DFT results

We ran TASK on r2SCAN geometries on Ge-doped MgZnO₂ (Pmc2₁), 6.25% Ge_Zn, 1.3×10²¹ cm⁻³ (ordered alloy host, neutral dopants in a periodic supercell, lattice fixed at undoped r2SCAN values, C_s site, without spin-orbit coupling) (remark: not checked against measurements; another form is close in energy, and other methods may prefer it) and found that its calculated mean position of the lowest impurity band within the gap above E_VBM is 0.23 eV, its calculated low-energy edge of the first impurity band in the forbidden gap, referenced to the valence band edge is 0.13 eV, its calculated E_IB,top − E_VBM for the lowest in-gap impurity band is 0.29 eV, its electron filling of the lowest impurity band in the bandgap is 100 %, its Ge weight of the lowest impurity band in the band gap is 8 % and its percentage of the lowest in-gap impurity band on the neighbors of Ge is 21 %. When 2H-MoTe2 (P63/mmc) with Ru on 4.17% of the Mo sites (5.4×10²⁰ cm⁻³) (bulk layered crystal, periodic array of neutral dopants, at the undoped r2SCAN+rVV10 lattice, site symmetry mm2, no spin-orbit coupling) is calculated with LAK on r2SCAN+rVV10 geometries (remark: not checked against measurements; another form is close in energy, and other methods may prefer it), the calculated mean position of the lowest impurity band within the gap above E_VBM is 0.37 eV, the calculated low-energy edge of the first impurity band in the forbidden gap, referenced to the valence band edge is 0.28 eV, the calculated E_IB,top − E_VBM for the lowest in-gap impurity band is 0.41 eV, the electron filling of the lowest impurity band in the bandgap is 100 %, the Ru weight of the lowest impurity band in the band gap is 11 % and the percentage of the lowest in-gap impurity band on the neighbors of Ru is 9 %.